First-principles data

Formula & Symmetry & Case & Functional & Remark & Result & measured \\
\hline
PbMg$_4$Se$_5$ & No. 44 & on the lattice of PbCd4Se5 & DFT-LDA & - & computed band gap 1.6 eV & - \\
MgScZr$_2$ & No. 99 & - & AM05 & - & density of states within about 0.2 eV of the Fermi level 1.171 states/eV per atom; mean Fermi velocity 1.973 10⁵ m/s & - \\
CaZn$_2$Sn & No. 225 & - & BEEF-vdW & - & density of states within about 0.2 eV of the Fermi level 0.260 states/eV per atom & - \\
Hg$_3$Be$_5$S$_5$Se$_3$ & No. 156 & - & r2SCAN meta-GGA & without LO-TO splitting & highest zone-center phonon frequency 632 cm-1 & - \\
Ga$_2$Al$_2$P$_3$Sb & No. 160 & - & DFT-LDA & - & formation energy -0.3 eV/atom & - \\
MgAl$_2$Ge$_2$ & No. 164 & - & r2SCAN meta-GGA & - & volume 20 Å³/atom & - \\
Sc2FeRuIn2 & Amm2 & +3.6% uniaxial strain along [100], other dimensions held & DFT (PBEsol) & without LO-TO splitting & highest zone-center phonon frequency 271 cm-1 & - \\
rock-salt BaSe & - & - & r2SCAN meta-GGA & - & bulk modulus 39 GPa & bulk modulus = 43 GPa (high-pressure x-ray diffraction) \\